DFT results

DFT (r2SCAN) gives La2CuZrO6 (No. 11) a formation energy from the elements of -3.15 eV atom⁻¹.